Calculated properties

At the r²SCAN+rVV10 on rescaled r²SCAN geometries level, a neutral vacancy on the Ni sublattice (VNi) in cubic NiSi₂ (nickel disilicide) (Fm3̄m) (referenced to elemental Ni) (remark: not checked against measurements) shows a formation enthalpy of 2.5 eV.